Calculated properties

formula & case & method & tensile surface stress averaged over directions [N/m] \\
\hline
bcc Mg & (2 1 1)-oriented surface, half a layer of Mg termination above Mg & DFT (r2SCAN) & 0.9 \\